Simulation summary

Task: estimate the LDA result for Co5NiCu4 (space group P3m1, No. 156).
Answer: density of electronic states g(E) within roughly 0.4 eV on either side of the Fermi level 1.009 states/eV per atom, spin polarization near the Fermi level -53.76 % and max. atomic spin moment ms 1.590 μB

Q: What does LDA give for S substituting for F (3-fold site) in KCd2F5 (space group Immm) (1 in 20)?
A: The net magnetic moment of the simulation cell (spin only) is 1 μB and the max. atomic spin moment ms is 0.587 μB.

Q: What does PBEsol give for CoAsO4 (space group Imma, No. 74)?
A: The VRH shear modulus G is 84.71 GPa, the Hill Young's modulus EH is 208.3 GPa, the polycrystalline Poisson's ratio ν (Hill average) is 0.230, the longitudinal wave speed cL in a polycrystal is 6.798 km/s and the aggregate shear-wave velocity VS is 4.028 km/s.

Task: estimate the HISS+SOC result for the (11-20) surface of HgBiAs (space group P3m1) (10.2 Å film).
Answer: theoretical lowest direct bandgap 0.580 eV

Q: What does HSEsol give for the Nb8In (100) surface (space group I4/mmm, No. 139) (19.7 Å thick layer) (remark: doubtful: it includes the strain energy of another functional's geometry)?
A: The E_surf is 2.83 J m-2.

Task: estimate the r2SCAN+D3(BJ) result for a two-dimensional (2D) nanosheet of Lu2PbCl2 (space group R-3m, No. 166) (3 layers thick).
Answer: energy of cleavage 0.25 J m-2

Q: What does r2SCAN give for RuSn5Pb3 (space group P-62m, No. 189) (remark: doubtful: the cell and its end members may not have kept one structure)?
A: The RuSn8–RuPb8 mixing energy (P-62m endmembers as reference) is -20.50 meV atom⁻¹.

Task: estimate the r2SCAN+SOC result for a neutral Al-on-Y antisite in Y2Au3Al4Sn (space group P-4m2) (40-atom cell).
Answer: density of electronic states g(E) within roughly 0.4 eV on either side of the Fermi level 0.288 states/eV per atom

Task: estimate the HSE06 result for the KUF6 (11-20) surface (space group R-3, No. 148) (7.7 Å thick layer).
Answer: theoretical Eg 4.32 eV

Task: estimate the PBEsol result for NbPd7 (space group I4/mmm).
Answer: enthalpy of formation -0.30 eV per atom

Task: estimate the MACE-MPA-0 (machine-learned potential) result for Ti substituting for Hf in HfCr2Al5 (space group C2/m) (1 in 4).
Answer: substitution energy E_sub 0.02 eV

Task: estimate the optPBE-vdW result for a (101)-oriented film of PdAuAl4 (roughly 14 Å in thickness, a {111} face of the cubic parent, outermost aluminum substituted with indium).
Answer: density of electronic states g(E) within roughly 0.2 eV on either side of the Fermi level 0.392 states/eV per atom

Task: estimate the r2SCAN+D3(BJ)-ATM result for the (110) surface of BeCd2O3 (space group Cmc21) (10.0 Å film).
Answer: theoretical lowest direct bandgap 0.671 eV

Task: estimate the r2SCAN result for the (110) surface of Ti3MoGa2 (space group P4/mmm) (4.5 Å film).
Answer: density of electronic states g(E) within roughly 0.2 eV on either side of the Fermi level 1.244 states/eV per atom

Task: estimate the r2SCAN result for a (110)-oriented film of Ir5CoAl4 (about 8 Å thick, with copper in place of the outermost cobalt).
Answer: density of electronic states g(E) within roughly 0.2 eV on either side of the Fermi level 0.508 states/eV per atom, spin polarization near the Fermi level 1.54 % and max. atomic spin moment ms 2.184 μB

Q: What does vdW-DF2 give for Ti4SnC2Se (space group P-6m2)?
A: The density of electronic states g(E) within roughly 0.4 eV on either side of the Fermi level is 0.464 states/eV per atom.